{"compound": "hexagonal molybdenum ditelluride (0001) with a manganese antimonide (10-11) overlayer", "method": "r2SCAN+rVV10", "shortest distance across [Å]": 2.74, "interface dipole [eV]": -0.56}
{"compound": "hafnium/CdZnTe2(110) Schottky contact", "method": "r2SCAN with HSE06 band edges", "remark": "this method failed a lab check: a barrier's change between two contacts on one III–V crystal; this method failed a lab check: a barrier's change between two nitrides or other such compounds on Si or Ge", "electron barrier [eV]": 0.39, "hole barrier [eV]": 1.09}
{"compound": "copper(100) with a magnesium aluminate (100) overlayer", "method": "r2SCAN+rVV10", "remark": "this method missed its lab check", "electronic permittivity of the film along the normal": 2.94}
{"compound": "tungsten carbide/InGaP2(110) Schottky contact", "method": "r2SCAN", "interface energy [J/m²]": 2.37}